rhombohedral In4BiSb3S8 in R-3m / AM05 (remark: doubtful: it includes the strain energy of another functional's geometry) / energy of mixing from InBiS2 and InSbS2 in the R-3m structure -0.767 meV/atom